Calculations on LuCoGe (Pnma) with GGA-PBE yield a net magnetic moment of 0.0 μB per atom. With GGA-PBEsol, we obtain for RhCo (Imma) a net magnetic moment of 0.9 μB per atom. Calculations on NiCr<sub>2</sub>Se<sub>4</sub> (Fd-3m) (under uniaxial strain of +1.5% in the [001] direction) with GGA-PBEsol (remark: doubtful) yield a net magnetic moment of 0.6 μB per atom. Calculations on MnZnO<sub>2</sub> (Pmc2<sub>1</sub>) with WC yield a net magnetic moment of 1.2 μB per atom.